formula & case & functional & remark & result \\
\hline
the reaction Ti(N(CH3)2)2Cl2* + SiCl3* → Ti(N(CH3)2)2Cl* + SiCl4* on Si/Ti-terminated C54-TiSi2(131) (axes a < b < c) & - & harmonic transition-state theory on optB88-vdW//rev-vdW-DF2 & the same calculation in rev-vdW-DF2 missed its lab check on barriers; close to its periodic image, so may depend on the cell's size; only an estimate, as no saddle converged; further bonds break past the saddle & log₁₀(k$_1$/s⁻¹), forward step, per site with θ = 1 for each adsorbed reactant, T = 200 °C -2.0; log₁₀(k$_1$/s⁻¹), forward step, per site with θ = 1 for each adsorbed reactant, T = 300 °C 0.9; log₁₀(k$_1$/s⁻¹), forward step, per site with θ = 1 for each adsorbed reactant, T = 400 °C 3.0; log10 of the reverse rate constant in s⁻¹ at 300 °C, per site at unit coverages 13.1 \\
elementary step Ni(CH$_2$CHCH$_2$)$_2$* → Ni(CH$_2$CHCH$_2$)* + CH$_2$CHCH$_2$* on NiSi(111) (Ni/Si termination) precovered with 1.7 CH$_2$CHCH$_2$ per nm² & A = 1.16 nm² & harmonic transition-state theory on rev-vdW-DF2 & this method missed its lab check on clean surfaces' barriers; the layer rearranges into a higher form than its reference, and a lower one may exist; may be too fast, as any rise to the separated fragments isn't counted & decadic logarithm of the forward rate coefficient in s⁻¹ at 200 °C 11.5; decadic logarithm of the forward rate coefficient in s⁻¹ at 300 °C 11.8; decadic logarithm of the forward rate coefficient in s⁻¹ at 400 °C 12.0; log₁₀ of the reaction probability per gas-surface collision at 300 °C, without blocking by the layer 0.0 \\